## (0001)-oriented hcp nickel surface, 14.3 Å slab
DFT-PBE results
average distance from each atom to its closest neighbor: 2.475 Å
distance between the top and bottom atomic planes of the slab: 12.21 Å
shortest interatomic contact: 2.470 Å

## (001)-oriented plumbous fluoride surface (#19), 8.0 Å slab
DFT-PBEsol results
average distance from each atom to its closest neighbor: 2.238 Å
distance between the top and bottom atomic planes of the slab: 6.410 Å
shortest interatomic contact: 2.226 Å

## (0001)-oriented hcp iridium surface (#194), 20.0 Å slab
DFT-PBE results
average distance from each atom to its closest neighbor: 2.713 Å
distance between the top and bottom atomic planes of the slab: 17.68 Å
shortest interatomic contact: 2.696 Å

## AuBiTe4 (gold bismuth telluride) (#10), (100)-oriented surface, 17.6 Å slab
DFT-PBEsol results
average distance from each atom to its closest neighbor: 2.800 Å
distance between the top and bottom atomic planes of the slab: 15.62 Å
shortest interatomic contact: 2.695 Å

## NbIrSi (niobium iridium silicide) (#62), (001)-oriented surface, 3.6 Å slab
DFT-PBEsol results
average distance from each atom to its closest neighbor: 2.438 Å
distance between the top and bottom atomic planes of the slab: 2.285 Å
shortest interatomic contact: 2.328 Å

## GeC5Si2 (Cm), (010) surface, 6.0 Å film
DFT-r2SCAN results
average distance from each atom to its closest neighbor: 1.628 Å
distance between the top and bottom atomic planes of the slab: 5.189 Å
shortest interatomic contact: 1.378 Å

## In2GaAs3 (indium gallium arsenide) (#156), (11-20)-oriented surface, 8.5 Å slab
DFT-PBE results
average distance from each atom to its closest neighbor: 2.569 Å
distance between the top and bottom atomic planes of the slab: 7.170 Å
shortest interatomic contact: 2.473 Å

## Pd-Ni compound Pd2Ni5 (#12), (100)-oriented surface, 8.0 Å slab
DFT-PBEsol results
average distance from each atom to its closest neighbor: 2.448 Å
distance between the top and bottom atomic planes of the slab: 7.030 Å
shortest interatomic contact: 2.405 Å

## InS2Sb3Se4, nanosheet
DFT-PBEsol results
average distance from each atom to its closest neighbor: 2.706 Å
vertical distance between the top and bottom atoms: 6.520 Å
a-axis lattice constant: 3.929 Å
unit cell dimension b: 6.878 Å
average nearest-neighbor distance around S (CN = 6): 2.860 Å

## (010)-oriented GePd2Si surface (#26), 12.3 Å slab
DFT-PBEsol results
average distance from each atom to its closest neighbor: 2.437 Å
distance between the top and bottom atomic planes of the slab: 11.06 Å
shortest interatomic contact: 2.361 Å

## (110)-oriented Heusler Co2GaMn surface (#225), 6.1 Å slab
DFT-PBE results
average distance from each atom to its closest neighbor: 2.422 Å
distance between the top and bottom atomic planes of the slab: 4.333 Å
shortest interatomic contact: 2.371 Å

## Mg5ZnO6 (C2/m), (100) surface, 12.7 Å film
DFT-r2SCAN results
average distance from each atom to its closest neighbor: 2.093 Å
distance between the top and bottom atomic planes of the slab: 10.63 Å
shortest interatomic contact: 2.077 Å

## (110)-oriented B2 potassium iodide surface, 12.3 Å slab
DFT-PBE results
average distance from each atom to its closest neighbor: 3.696 Å
distance between the top and bottom atomic planes of the slab: 9.277 Å
shortest interatomic contact: 3.653 Å

## ZrTiN2 (P-6m2), (11-20) surface, 4.6 Å film
DFT-PBEsol results
average distance from each atom to its closest neighbor: 2.010 Å
distance between the top and bottom atomic planes of the slab: 3.025 Å
shortest interatomic contact: 1.925 Å

## B2AsSb (R3m), (11-20) surface, 7.2 Å film
DFT-PBE results
average distance from each atom to its closest neighbor: 2.102 Å
distance between the top and bottom atomic planes of the slab: 6.090 Å
shortest interatomic contact: 2.038 Å

## (100)-oriented GeSe4Tl2Zn surface (#121), 7.9 Å slab
DFT-PBEsol results
average distance from each atom to its closest neighbor: 2.592 Å
distance between the top and bottom atomic planes of the slab: 6.520 Å
shortest interatomic contact: 2.355 Å